Calculated properties

Q: What does r²SCAN give for a (11-20) slab of AgCu2Ni (R-3m, #166) (5.2 Å thick film)?
A: The electronic density of states near the Fermi level (within about 0.2 eV) is 0.527 states/eV per atom, the spin polarisation near the Fermi level is -28.74 % and the maximum atom-resolved spin moment is 0.706 μB.

Task: estimate the HSE12s result for the (100) surface of TiNi2Cu (Pmmn) (4.2 Å film).
Answer: electronic density of states near the Fermi level (within about 0.2 eV) 0.374 states/eV per atom

Task: estimate the HSE06 result for a (100) slab of Au6ScZr2 (C2/m, #12) (8.6 Å thick film).
Answer: electronic density of states near the Fermi level (within about 0.2 eV) 0.412 states/eV per atom

Task: estimate the HSE06 result for a (11-20) slab of GaLa2Te (R-3m, #166) (4.3 Å thick film) (remark: doubtful).
Answer: electronic density of states near the Fermi level (within about 0.2 eV) 0.666 states/eV per atom

Q: What does GGA-PBEsol give for a (11-20) slab of C4HfV3 (R-3m, #166) (4.5 Å thick film)?
A: The electronic density of states near the Fermi level (within about 0.2 eV) is 0.600 states/eV per atom.

Q: What does HSE06 give for the (10-10) surface of Hf2N (P-3m1) (11.1 Å film)?
A: The electronic density of states near the Fermi level (within about 0.2 eV) is 0.646 states/eV per atom.

Q: What does r²SCAN give for a (110) slab of CuGaNiRh (F-43m, #216) (10.2 Å thick film)?
A: The electronic density of states near the Fermi level (within about 0.2 eV) is 0.614 states/eV per atom.

Task: estimate the PBEsol+D3(BJ) result for a (100) slab of Ag2F8Sb (C2/m, #12) (10.0 Å thick film).
Answer: electronic density of states near the Fermi level (within about 0.2 eV) 0.298 states/eV per atom

Task: estimate the r²SCAN result for a (001) slab of CuNiZr2 (P2_1/m, #11) (17.8 Å thick film).
Answer: electronic density of states near the Fermi level (within about 0.2 eV) 0.814 states/eV per atom

Task: estimate the MS1 result for a (100)-oriented film of Al2HfTi2 (ca. 7 Å thick, in the ordered crystal's own setting, outermost Al sites occupied by Mg) (remark: doubtful).
Answer: electronic density of states near the Fermi level (within about 0.2 eV) 0.950 states/eV per atom

Q: What does GGA-PBEsol give for a (010) slab of Fe5Ni (C2/m, #12) (7.3 Å thick film) (remark: not the ground state; doubtful)?
A: The electronic density of states near the Fermi level (within about 0.2 eV) is 1.205 states/eV per atom.

Q: What does LDA give for a (010) slab of Cr5V (Cmmm, #65) (6.0 Å thick film)?
A: The electronic density of states near the Fermi level (within about 0.2 eV) is 1.274 states/eV per atom.

Task: estimate the WC result for a (010) slab of Ni3W4 (Cm, #8) (5.3 Å thick film) (remark: doubtful: the cells may differ in a second way, such as a distortion that only some of them made, so their differences needn't come from the stated change).
Answer: electronic density of states near the Fermi level (within about 0.2 eV) 1.009 states/eV per atom

Q: What does r2SCAN+rVV10 give for a (10-10) slab of LaPbPd (P-62m, #189) (20.1 Å thick film)?
A: The electronic density of states near the Fermi level (within about 0.2 eV) is 0.442 states/eV per atom.

Q: What does HSE06 give for EuHg (Pm-3m)?
A: The electronic density of states near the Fermi level (within about 0.2 eV) is 0.492 states/eV per atom, the spin polarisation near the Fermi level is 1.65 % and the maximum atom-resolved spin moment is 6.985 μB.

Q: What does HSE06 give for a (10-10) slab of Al2Pt3Sc (P6_3/mmc, #194) (11.1 Å thick film)?
A: The electronic density of states near the Fermi level (within about 0.2 eV) is 0.427 states/eV per atom.

Q: What does r²SCAN give for a (100) slab of FePt4 (I4/m, #87) (12.2 Å thick film)?
A: The electronic density of states near the Fermi level (within about 0.2 eV) is 0.982 states/eV per atom, the spin polarisation near the Fermi level is -27.91 % and the maximum atom-resolved spin moment is 3.591 μB.

Task: estimate the r²SCAN result for a (100) slab of GeV7 (I4/mmm, #139) (6.3 Å thick film).
Answer: electronic density of states near the Fermi level (within about 0.2 eV) 1.510 states/eV per atom

Q: What does HISS give for the (100) surface of Zr5TiC6 (C2/m) (20.8 Å film)?
A: The electronic density of states near the Fermi level (within about 0.2 eV) is 0.081 states/eV per atom.

Task: estimate the r²SCAN result for a (110) slab of C54 Ge2Ti (Fddd, #70) (4.3 Å thick film).
Answer: electronic density of states near the Fermi level (within about 0.2 eV) 0.440 states/eV per atom

Q: What does GGA-PBEsol give for a (001)-oriented film of Nb2Ta8Zr (ca. 7 Å thick, in the ordered crystal's own setting, outermost Ta sites occupied by W)?
A: The electronic density of states near the Fermi level (within about 0.2 eV) is 1.012 states/eV per atom.

Task: estimate the r²SCAN result for the (001) surface of LaIrGe2 (Cmcm) (8.7 Å film).
Answer: electronic density of states near the Fermi level (within about 0.2 eV) 0.581 states/eV per atom

Task: estimate the r²SCAN result for NiSi2V2 (C2/m, #12).
Answer: electronic density of states near the Fermi level (within about 0.2 eV) 0.444 states/eV per atom

Q: What does r2SCAN+SOC give for CoHfRuZr (F-43m, #216)?
A: The electronic density of states near the Fermi level (within about 0.2 eV) is 0.403 states/eV per atom, the maximum atom-resolved spin moment is 1.452 μB and the magnitude of the largest atomic orbital magnetic moment is 0.057 μB.

Task: estimate the GGA-PBEsol result for a (10-11) slab of AuNi2Sb2Sn2 (R-3m, #166) (3.7 Å thick film).
Answer: electronic density of states near the Fermi level (within about 0.2 eV) 0.550 states/eV per atom

Task: estimate the r²SCAN result for Ag3MnS4 (I-42m, #121).
Answer: electronic density of states near the Fermi level (within about 0.2 eV) 0.352 states/eV per atom, spin polarisation near the Fermi level 80.05 % and maximum atom-resolved spin moment 2.611 μB

Q: What does HSE06 give for a (100) slab of AlCr (P4/nmm, #129) (11.9 Å thick film)?
A: The electronic density of states near the Fermi level (within about 0.2 eV) is 0.411 states/eV per atom.

Task: estimate the HSE06 result for a (101) slab of Al3MgRu2 (P4/mmm, #123) (11.7 Å thick film).
Answer: electronic density of states near the Fermi level (within about 0.2 eV) 0.269 states/eV per atom

Task: estimate the LDA result for a (110) slab of Au2GaSb (I-42d, #122) (9.6 Å thick film).
Answer: electronic density of states near the Fermi level (within about 0.2 eV) 0.433 states/eV per atom

Q: What does vdW-DF-cx give for a (100) slab of Al4CoRu3 (I4/mmm, #139) (6.2 Å thick film)?
A: The electronic density of states near the Fermi level (within about 0.2 eV) is 0.911 states/eV per atom, the spin polarisation near the Fermi level is -20.42 % and the maximum atom-resolved spin moment is 0.990 μB.

Task: estimate the r²SCAN result for a (101) slab of Hf5MnRh4 (P4/mmm, #123) (9.4 Å thick film) (remark: doubtful).
Answer: electronic density of states near the Fermi level (within about 0.2 eV) 0.847 states/eV per atom

Q: What does vdW-DF3-opt2 give for a (110) slab of AgCa3In2 (P4/mmm, #123) (7.8 Å thick film) (remark: doubtful)?
A: The electronic density of states near the Fermi level (within about 0.2 eV) is 0.658 states/eV per atom.